According to HSE06 ΔSCF on r²SCAN+rVV10 geometries, a Hf atom (in H2HfO2; bonded to 2 O, and to 2 O of the surface) of the adsorbed product of the step O-H* + O-Hf(OH)3* → (O)2Hf(OH)2* + H2O (earlier: HfCl4 binds at O-H and loses Cl as HCl, then H2O replaces the grafted group's Cl with OH, releasing HCl (three times)) on hydroxylated monoclinic HfO2 (-111) facet with 2.3 terminal OH and 2.3 μ-OH groups per nm² (θ = 0.76 nm⁻²) (remark: not checked against measurements; the product may have lower forms; less sure for a transition metal in a compound) has a core-level Hf 4f7/2 binding-energy shift (relative to Hf bonded to 4 Cl in gaseous HfCl4) of -2.64 eV.
According to DD-PBE0 on HSE06 geometries, a pair made of oxygen-site carbon and silicon-site gallium in α-quartz silicon dioxide (charge 0, spin 1/2, about C1 symmetry, nucleus: O with 2 Si at 1.60 to 1.61 Å, 2.86 Å from the atom with the most spin) has an isotropic ¹⁷O hyperfine coupling a of -10.1 MHz, an axial ¹⁷O hyperfine coupling b (A∥ = a + 2b) of -2.01 MHz, a quadrupole coupling eQVzz/h of ¹⁷O of -5.54 MHz and a net spin on the atom (in its Voronoi cell) of 0.014 electrons.
According to r²SCAN+rVV10, a single W atom adsorbed on the Ru(0001) surface at a biaxial tensile strain of 3% has a distance to the nearest Ru atom (at the easiest hop's saddle) of 2.25 Å, a height above the clean surface's outermost atom (at the easiest hop's saddle) of 1.57 Å, a Bader charge (at the easiest hop's saddle) of 0.46 e and a magnitude of its Hirshfeld spin moment (at the easiest hop's saddle) of 0.00 μB.
At the r2SCAN level, an O atom (bonded to 3 Ga; 3.15 Å from the defect) at interstitial H (charge -1; as H on metal; nearest metals Zn at 1.7 Å, In at 1.9 Å, Ga at 2.9 Å, In at 3.1 Å and Ga at 3.5 Å) in a-InGaZnO4 obtained at a quenching rate of 270 K ps⁻¹ (remark: not checked against measurements; a learned potential made the glass; usually not the lowest form at this charge; includes a lasting rearrangement of the glass; without the cell's charged background, about 0.2 eV higher per unit of positive charge; with the core hole its sign may differ) shows an initial-state O 1s binding-energy shift (relative to its element's mean in the defect-free film) of 0.52 eV and an initial-state O 1s binding-energy shift (relative to the same atom without the defect) of -0.06 eV.